DFT results

## clean (-111) face of HfO2 in the monoclinic phase, I atom (in I3Ti; bonded to Ti, and to 2 Hf of the surface) of reacted TiI4 (split into I3Ti (on Hf and O) and I (on Hf)), adsorption density 0.76 nm⁻²
PBEsol ΔSCF on r2SCAN+rVV10 geometries results
remark: not checked against measurements; other products may be lower
core-level I 3d5/2 binding-energy shift (relative to I bonded to Ti in gaseous titanium tetraiodide): -1.36 eV